DFT-LDA run on polar Pca2₁ HfO2 containing Gd on 6.25% of cation sites together with compensating O-site vacancies on 1.56% of O sites, film orientation (001), -1% biaxial strain, single quasi-random Hf30Gd2O63 supercell, lowest unconstrained path located for switching 32 formula units (remark: not checked against measurements; the path passes a structure below both polar states) finished: activation barrier for ferroelectric switching = 33.0 meV per formula unit
HSE06 on r²SCAN+rVV10 geometries run on polar orthorhombic (Pca21) HfO2 with In on 6.25% of the cation sites and compensating vacancies on 1.56% of the O sites, (001) film at +2% biaxial strain, one quasi-random Hf30In2O63 cell, uniform polarization reversal through the tetragonal structure (remark: not checked against measurements; the path passes a structure below both polar states; the tetragonal structure is no minimum here, so the path may pass by others) finished: activation barrier for ferroelectric switching = 51.5 meV per formula unit
DFT-LDA run on GaN (wurtzite), Zn content 8.33% and Hf content 8.33% of cation sites, film orientation (0001), -2% biaxial strain, single quasi-random Ga40Zn4Hf4N48 supercell, lowest unconstrained path located for switching 48 formula units (remark: not checked against measurements) finished: activation barrier for ferroelectric switching = 117.0 meV per formula unit
DFT (PBEsol) run on w-GaN:Dy with Dy at 4.17% of cation sites, fully relaxed, one Ga46Dy2N48 SQS, uniform switching through the layered hexagonal (P6_3/mmc) structure (remark: not checked against measurements) finished: activation barrier for ferroelectric switching = 433.0 meV per formula unit, ΔE between final and initial polarization states, E_final − E_initial, with dopants kept on their original sites = 0.0 meV per formula unit, switched charge density along c divided by two (P_s) = 131.0 μC/cm²
HSE06 on r²SCAN+rVV10 geometries run on HfO2 (Pca2₁) doped with Sn at 6.25% of the cation sublattice, (111) layer under equibiaxial strain of -2%, one Hf30Sn2O64 special quasi-random cell, domain-wall-free polarization reversal through the tetragonal phase (remark: not checked against measurements) finished: activation barrier for ferroelectric switching = 46.5 meV per formula unit
HSE06 on r²SCAN+rVV10 geometries run on wurtzite AlN with Zr on 6.25% of the cation sites and compensating vacancies on 2.08% of the cation sites, (0001) film at +3% biaxial strain, one quasi-random Al44Zr3N48 cell, lowest unconstrained path found for polarization reversal in 48 formula units (remark: not checked against measurements) finished: activation barrier for ferroelectric switching = 58.3 meV per formula unit
DFT (PBEsol) run on Hf0.5Zr0.5O2 (Pca2₁) doped with Ti at 12.5% of the cation sublattice, film orientation (111), 0% biaxial strain, single quasi-random Hf14Zr14Ti4O64 supercell, lowest unconstrained path located for switching 32 formula units (remark: not checked against measurements; may be too low) finished: activation barrier for ferroelectric switching = 32.6 meV per formula unit
DFT-LDA run on Sc,W-codoped polar orthorhombic ZrO2 (Pca2₁) with 6.25% Sc and 3.12% W on the cation sites, stress-free, one Zr29Sc2WO64 SQS, homogeneous ferroelectric reversal, oxygen shifting across the cation planes via the Pbcm phase (remark: not checked against measurements) finished: activation barrier for ferroelectric switching = 131.2 meV per formula unit, ΔE between final and initial polarization states, E_final − E_initial, with dopants kept on their original sites = 1.0 meV per formula unit, switched charge density along c divided by two (P_s) = 66.9 μC/cm²
DFT-LDA run on polar Pca2₁ Hf0.25Zr0.75O2 containing Sc on 12.5% of cation sites together with compensating O-site vacancies on 3.12% of O sites, cell relaxed to zero stress, single Zr21Hf7Sc4O62 SQS, lowest-energy polarization inversion path found with no imposed uniformity, 32 f.u. (remark: not checked against measurements; its saddle is one of uniform reversal) finished: activation barrier for ferroelectric switching = 9.2 meV per formula unit
DFT (PBEsol) run on Ca,Nb-codoped polar orthorhombic ZrO2 (Pca2₁) with 6.25% Ca and 12.5% Nb on the cation sites, stress-free, one Zr26Nb4Ca2O64 SQS, homogeneous ferroelectric reversal, oxygen shifting across the cation planes via the Pbcm phase (remark: not checked against measurements) finished: activation barrier for ferroelectric switching = 123.7 meV per formula unit, ΔE between final and initial polarization states, E_final − E_initial, with dopants kept on their original sites = 3.4 meV per formula unit, switched charge density along c divided by two (P_s) = 68.3 μC/cm²
DFT-LDA run on wurtzite Al0.75Sc0.25N doped with Si (6.25% of cation sites), charge-compensated by cation vacancies (2.08% of cation sites), film orientation (0001), -3% biaxial strain, single quasi-random Al32Sc12Si3N48 supercell, lowest unconstrained path located for switching 48 formula units (remark: not checked against measurements) finished: activation barrier for ferroelectric switching = 72.0 meV per formula unit
DFT (PBEsol) run on wurtzite Al0.75Sc0.25N doped with Zr (6.25% of cation sites), charge-compensated by cation vacancies (2.08% of cation sites), film orientation (0001), +2% biaxial strain, single quasi-random Al32Sc12Zr3N48 supercell, lowest unconstrained path located for switching 48 formula units (remark: not checked against measurements) finished: activation barrier for ferroelectric switching = 33.3 meV per formula unit
r2SCAN meta-GGA run on Hf0.25Zr0.75O2 (Pca2₁) doped with Si at 6.25% of the cation sublattice, zero external stress, single Zr23Hf7Si2O64 SQS cell, concerted ferroelectric switching via tetragonal geometry (remark: not checked against measurements; a more distorted form of the stress-free polar phase is lower) finished: activation barrier for ferroelectric switching = 15.6 meV per formula unit, ΔE between final and initial polarization states, E_final − E_initial, with dopants kept on their original sites = 13.8 meV per formula unit, switched charge density along c divided by two (P_s) = 37.4 μC/cm²
DFT (PBEsol) run on Si,Sn-codoped polar orthorhombic ZrO2 (Pca2₁) with 3.12% Si and 3.12% Sn on the cation sites, stress-free boundary conditions, one quasirandom Zr30SiSnO64 simulation cell, whole-cell polarization switching that swaps polar and spacer layers (remark: not checked against measurements) finished: activation barrier for ferroelectric switching = 17.2 meV per formula unit, ΔE between final and initial polarization states, E_final − E_initial, with dopants kept on their original sites = 1.8 meV per formula unit, switched charge density along c divided by two (P_s) = 42.3 μC/cm²
r2SCAN meta-GGA run on w-AlN:Y with Y at 8.33% of cation sites, uniform switching path through layered-hexagonal, (0001) film, ε_biax = -2%, one quasirandom Al44Y4N48 cell (remark: not checked against measurements) finished: activation barrier for ferroelectric switching = 567.0 meV per formula unit, ΔE between final and initial polarization states, E_final − E_initial, with dopants kept on their original sites = 0.7 meV per formula unit
DFT (PBEsol) run on wurtzite Al0.75Sc0.25N with Mg on 4.17% of the cation sites and Zr on 4.17% of the cation sites, stress-free, one quasi-random Al32Sc12Zr2Mg2N48 cell, lowest unconstrained path found for polarization reversal in 48 formula units (remark: not checked against measurements) finished: activation barrier for ferroelectric switching = 61.7 meV per formula unit
DFT (PBEsol) run on polar Pca2₁ ZrO2 containing Sr on 6.25% of cation sites together with compensating O-site vacancies on 3.12% of O sites, film orientation (001), -2% biaxial strain, single quasi-random Zr30Sr2O62 supercell, lowest unconstrained path located for switching 32 formula units (remark: not checked against measurements; the path passes a structure below both polar states) finished: activation barrier for ferroelectric switching = 11.0 meV per formula unit
DFT (PBEsol) run on polar Pca2₁ HfO2 containing Y on 6.25% of cation sites together with compensating O-site vacancies on 1.56% of O sites, film orientation (001), -2% biaxial strain, single quasi-random Hf30Y2O63 supercell, lowest unconstrained path located for switching 32 formula units (remark: not checked against measurements; the path passes a structure below both polar states) finished: activation barrier for ferroelectric switching = 28.1 meV per formula unit
DFT (PBEsol) run on wurtzite ZnO with Be on 8.33% of the cation sites, (0001) film at -2% biaxial strain, one quasi-random Zn44Be4O48 cell, uniform polarization reversal through the layered hexagonal structure (remark: not checked against measurements) finished: activation barrier for ferroelectric switching = 309.7 meV per formula unit, ΔE between final and initial polarization states, E_final − E_initial, with dopants kept on their original sites = 0.1 meV per formula unit, switched charge density along c divided by two (P_s) = 96.7 μC/cm²
r²SCAN+rVV10 run on polar Pca2₁ Hf0.5Zr0.5O2 containing Li on 6.25% of cation sites together with compensating O-site vacancies on 4.69% of O sites, zero external stress, single Hf15Zr15Li2O61 SQS cell, concerted ferroelectric switching via tetragonal geometry (remark: not checked against measurements; the polar phase is strongly distorted) finished: activation barrier for ferroelectric switching = 16.5 meV per formula unit, ΔE between final and initial polarization states, E_final − E_initial, with dopants kept on their original sites = 12.0 meV per formula unit, switched charge density along c divided by two (P_s) = 37.2 μC/cm²
r²SCAN+rVV10 run on polar orthorhombic (Pca21) Hf0.25Zr0.75O2 with Gd on 6.25% of the cation sites and compensating vacancies on 1.56% of the O sites, stress-free, one quasi-random Zr23Hf7Gd2O63 cell, lowest unconstrained path found for polarization reversal in 32 formula units (remark: not checked against measurements) finished: activation barrier for ferroelectric switching = 33.1 meV per formula unit
DFT-LDA run on AlN (wurtzite), Zn content 16.7% and Hf content 16.7% of cation sites, uniform switching path through layered-hexagonal, (0001) film, ε_biax = +1%, one quasirandom Al32Zn8Hf8N48 cell (remark: not checked against measurements) finished: activation barrier for ferroelectric switching = 227.7 meV per formula unit, ΔE between final and initial polarization states, E_final − E_initial, with dopants kept on their original sites = -8.1 meV per formula unit, switched charge density along c divided by two (P_s) = 114.9 μC/cm²
DFT-LDA run on polar orthorhombic (Pca21) HfO2 with Sr on 6.25% of the cation sites and compensating vacancies on 3.12% of the O sites, (111) film at 0% biaxial strain, one quasi-random Hf30Sr2O62 cell, uniform polarization reversal with oxygen crossing the cation planes, through Pbcm (remark: not checked against measurements) finished: activation barrier for ferroelectric switching = 145.0 meV per formula unit, ΔE between final and initial polarization states, E_final − E_initial, with dopants kept on their original sites = -0.1 meV per formula unit, switched charge density along c divided by two (P_s) = 63.0 μC/cm²
r2SCAN meta-GGA run on wurtzite GaN with Gd on 33.3% of the cation sites, (0001) film at +1% biaxial strain, one quasi-random Ga32Gd16N48 cell, uniform polarization reversal through the layered hexagonal structure (remark: not checked against measurements) finished: activation barrier for ferroelectric switching = 311.0 meV per formula unit, ΔE between final and initial polarization states, E_final − E_initial, with dopants kept on their original sites = 0.5 meV per formula unit
HSE06 on r²SCAN+rVV10 geometries run on Si,Ti-codoped polar orthorhombic HfO2 (Pca2₁) with 3.12% Si and 3.12% Ti on the cation sites, zero external stress, single Hf30SiTiO64 SQS cell, concerted ferroelectric switching via tetragonal geometry (remark: not checked against measurements; the tetragonal structure is distorted) finished: activation barrier for ferroelectric switching = 43.2 meV per formula unit
r²SCAN+rVV10 run on La,Ta-codoped polar orthorhombic ZrO2 (Pca2₁) with 6.25% La and 6.25% Ta on the cation sites, (001) film with ε_xx = ε_yy = 0% in the film plane, one Zr28La2Ta2O64 SQS supercell, homogeneous reversal, former spacer layers carrying the polarization afterwards and former polar layers acting as spacers (remark: not checked against measurements) finished: activation barrier for ferroelectric switching = 27.8 meV per formula unit, ΔE between final and initial polarization states, E_final − E_initial, with dopants kept on their original sites = -4.0 meV per formula unit, switched charge density along c divided by two (P_s) = 51.4 μC/cm²
HSE06 on r²SCAN+rVV10 geometries run on polar orthorhombic Hf0.5Zr0.5O2 whose cation sites are 6.25% La and 3.12% Ce, with 1.56% of the O sites vacant to compensate, stress-free, one Zr15Hf14La2CeO63 SQS, homogeneous ferroelectric reversal, oxygen shifting across the cation planes via the Pbcm phase (remark: not checked against measurements) finished: activation barrier for ferroelectric switching = 164.5 meV per formula unit
DFT (PBEsol) run on Al,Ta-codoped polar orthorhombic ZrO2 (Pca2₁) with 6.25% Al and 6.25% Ta on the cation sites, (001) layer under equibiaxial strain of -2%, one Zr28Al2Ta2O64 special quasi-random cell, domain-wall-free polarization reversal through the tetragonal phase (remark: not checked against measurements) finished: activation barrier for ferroelectric switching = 38.5 meV per formula unit, ΔE between final and initial polarization states, E_final − E_initial, with dopants kept on their original sites = 2.6 meV per formula unit, switched charge density along c divided by two (P_s) = 56.7 μC/cm²
r²SCAN+rVV10 run on polar orthorhombic (Pca21) HfO2 with La on 6.25% of the cation sites and compensating vacancies on 1.56% of the O sites, (001) film at 0% biaxial strain, one quasi-random Hf30La2O63 cell, uniform polarization reversal with oxygen crossing the cation planes, through Pbcm (remark: not checked against measurements) finished: activation barrier for ferroelectric switching = 155.4 meV per formula unit, ΔE between final and initial polarization states, E_final − E_initial, with dopants kept on their original sites = 5.8 meV per formula unit, switched charge density along c divided by two (P_s) = 66.5 μC/cm²
DFT-LDA run on polar orthorhombic (Pca21) HfO2 with Ca on 6.25% of the cation sites and Nb on 12.5% of the cation sites, stress-free, one quasi-random Hf26Nb4Ca2O64 cell, uniform polarization reversal with oxygen crossing the cation planes, through Pbcm (remark: not checked against measurements) finished: activation barrier for ferroelectric switching = 143.7 meV per formula unit, ΔE between final and initial polarization states, E_final − E_initial, with dopants kept on their original sites = 2.7 meV per formula unit, switched charge density along c divided by two (P_s) = 68.8 μC/cm²
r²SCAN+rVV10 run on polar Pca2₁ Hf0.75Zr0.25O2 containing Mg on 3.12% of cation sites together with compensating O-site vacancies on 1.56% of O sites, stress-free, one Hf23Zr8MgO63 SQS, homogeneous ferroelectric reversal, oxygen shifting across the cation planes via the Pbcm phase (remark: not checked against measurements) finished: activation barrier for ferroelectric switching = 150.0 meV per formula unit, ΔE between final and initial polarization states, E_final − E_initial, with dopants kept on their original sites = -2.3 meV per formula unit, switched charge density along c divided by two (P_s) = 66.5 μC/cm²
HSE06 on r²SCAN+rVV10 geometries run on AlN (wurtzite), Sr content 12.5% and Ge content 12.5% of cation sites, cell relaxed to zero stress, single Al36Sr6Ge6N48 SQS, lowest-energy polarization inversion path found with no imposed uniformity, 48 f.u. (remark: not checked against measurements) finished: activation barrier for ferroelectric switching = 64.3 meV per formula unit